Calculations on RuRhAl₂ (P4/mmm, no. 123) (-2% uniaxial strain parallel to [110]) with PBE yield a mean transverse strain of 0.544 %.